AgSO4 [P-1], -3% (010) biaxial strain by r²SCAN → calculated electronic band gap 0.0 eV
Hf4SiC2S [P-6m2] by r²SCAN → calculated electronic band gap 0.0 eV
wurtzite BAs, +1% equibiaxial strain in (10-10), other strain components zero by HSE → calculated electronic band gap 1.7 eV [observed: unstrained BAs (zincblende, F-43m): band gap 1.82 eV]
ordered LaIn0.5Ga0.5O3 [R-3] by r2SCAN+D3(BJ) → calculated electronic band gap 4.2 eV
Mg6NbV2Pb3 [C2/m], using the Mg6Ti2NbPb3 cell parameters by optB86b-vdW → calculated electronic band gap 0.0 eV
La2CoCuC [P4/mmm] by HSE → calculated electronic band gap 0.0 eV
cubic Na3SbS4 by r2SCANh → calculated electronic band gap 3.2 eV
KLaO2 [R-3m], external pressure of 7.5 GPa by PBE0@PBE → calculated electronic band gap 5.9 eV
LiIrTe2 [P-3m1] by HSE → calculated electronic band gap 0.6 eV
BaVO2H [P4/mmm] by HSE (remark: doubtful) → calculated electronic band gap 1.3 eV
AlS [P63/mmc], using the GaS cell parameters by HSE06+D3 → calculated electronic band gap 2.3 eV
InAl2GaBAs5 [Cm], +2% (001) biaxial strain by r²SCAN → calculated electronic band gap 0.9 eV
lithium niobite (LiNbO2), +2% equibiaxial strain in (10-10), other strain components zero by HISS → calculated electronic band gap 2.6 eV
CsInS2 [I-4m2] by LDA → calculated electronic band gap 1.7 eV
ordered Sn0.25Ge0.75 [R3m], +1.5% (0001) biaxial strain by HSE → calculated electronic band gap 0.0 eV
IrNiCu [I4mm], on the lattice of CoNiCu by HSE → calculated electronic band gap 0.0 eV
NaCuMgSnSe4 [I-4] by r²SCAN → calculated electronic band gap 0.7 eV
Y2In2AlN5 [R-3m] by HSE → calculated electronic band gap 2.5 eV
ordered Ti0.25Zr0.75O2 [I-42m] by r2SCAN+rVV10 → calculated electronic band gap 3.9 eV
BaZnF5 [C2/c] by r²SCAN → calculated electronic band gap 0.0 eV
BeCuSn2As4 [I-42m] by LDA → calculated electronic band gap 0.0 eV
Ag7Pt [Fm-3m] by HSEsol → calculated electronic band gap 0.0 eV
ScFeO3 [Amm2], using the TiFeO3 cell parameters by HSE (remark: doubtful) → calculated electronic band gap 2.3 eV
TiPtAu2 [Cmcm] by LDA → calculated electronic band gap 0.0 eV